| Compound | System | Functional | Remark | Result |
|---|---|---|---|---|
| monoclinic hafnium oxide | Sc_{Hf}-Nb_{Hf} associate, charge +1, spin 1/2, about C1 symmetry, nucleus: O with 3 Hf at 2.05 to 2.20 Å, 2.61 Å from the atom with the most spin | HSE | - | principal ¹⁷O hyperfine value (smallest in size) -2.25 MHz; principal ¹⁷O hyperfine value (middle in size) -2.79 MHz; principal ¹⁷O hyperfine value (largest in size) -44.3 MHz; core-polarization part of the isotropic ¹⁷O hyperfine coupling 11.7 MHz |
| a bilayer of GaSe-type GaInS2 (S-Ga-In-S from the bottom) on ZrS2 in AbC BccB stacking | sites lettered from the bottom, anions in capitals, strained to a common lattice | DFT-LDA | not checked against measurements | energy relative to AbC AbbA stacking 24.33 meV per unit cell; interlayer spacing between the facing atomic planes 2.968 Å; electrostatic potential step (vacuum above minus below) -361.6 mV; interlayer shear mode of rigid layers 13.4 cm-1; interlayer breathing mode of rigid layers 34.3 cm-1 |
| amorphous In-Ga-Zn oxide (In:Ga:Zn = 1:3:2) | Zn atom (with a share of the trapped electrons; neighbours O at 1.99, 2.03 and 2.18 Å; nearest metal In at 2.72 Å; 1.41 Å from the defect) at an O vacancy (charge 0; the missing O was bonded to 2 In and 2 Zn; nearest metals Zn at 1.4 Å, In at 1.8 Å, Zn at 2.3 Å, In at 3.1 Å and Zn at 3.2 Å) | r²SCAN | such values missed their lab check; a learned potential made the glass; the sign means little, as η is near 1 | quadrupole coupling C_Q of ⁶⁷Zn -14.7 MHz; field-gradient asymmetry η 0.99 |
| [Hf(C7H4O3)(OH)2(H2O)3](aq) | distorted capped trigonal prismatic, singlet, ligand bound by 1 carboxyl O and 1 phenolic O; ligand, in any protonation state: salicylate | B3LYP-D4/C-PCM with no outer waters | - | bond length from Hf to the ligand's phenolic O 2.085 Å; bond length from Hf to the ligand's carboxyl O 2.125 Å; shortest bond length from Hf to hydroxide 2.016 Å; longest bond length from Hf to hydroxide 2.056 Å; shortest bond length from Hf to water 2.311 Å; longest bond length from Hf to water 2.362 Å |
| gas-phase protolysis Hf(N(CH3)2)3Cp + HCOOH → Hf(N(CH3)2)3(HCOO) + CpH | - | transition-state theory with Eckart tunneling on ωB97M-V//ωB97X-D3(BJ) | this method missed its lab check on rates; part of the path wasn't followed, so the barrier may be higher | log10 of the reaction probability per collision (100 °C, high-pressure limit) -13.2; log10 of the reaction probability per collision (200 °C, high-pressure limit) -11.8; log10 of the reaction probability per collision (300 °C, high-pressure limit) -10.8; log10 of the reaction probability per collision (400 °C, high-pressure limit) -10.1 |
| single Ti adatom on the bare wurtzite ZnO(10-10) surface | - | r2SCAN+rVV10 | the adatom is metastable, as it's lower once it enters or rearranges the surface; may depend on the cell and k-mesh | distance to the nearest O atom (at its lowest site) 1.77 Å; height above the clean surface's outermost atom (at its lowest site) 1.25 Å; Bader charge (at its lowest site) 1.36 e; magnitude of its Hirshfeld spin moment (at its lowest site) 1.09 μB |
| splitting of Si(CH3)2(OH)–OSiH3 (a cluster mimicking low-k organosilica) at the Si–O bond by H3PO4 and H3O⁺ acting together in water | microsolvated by 3 additional H2O, c(preassociated etchant) = 1 mol/L, direct path without an adduct | PBE0-D3(BJ)/SMD//B3LYP-D4 | this method missed its lab check; the change with temperature is unreliable | log10 of the Eyring rate per bond in s⁻¹ (80 °C, 1 mol/L of preassociated etchant) -1.5; log10 of the Eyring rate per bond in s⁻¹ (160 °C, 1 mol/L of preassociated etchant) -0.8 |
| non-crystalline In-Zn oxide of metal composition In:Zn = 1:5 | O atom (bonded to 1 In and 3 Zn; 3.22 Å from the defect) at an O vacancy (charge 0; the missing O was bonded to 1 In and 3 Zn; nearest metals Zn at 1.7 Å, Zn at 1.7 Å, Zn at 1.7 Å, In at 2.5 Å and In at 3.4 Å) | r²SCAN | such values missed their lab check; a learned potential made the glass | quadrupole coupling C_Q of ¹⁷O 4.10 MHz; field-gradient asymmetry η 0.41 |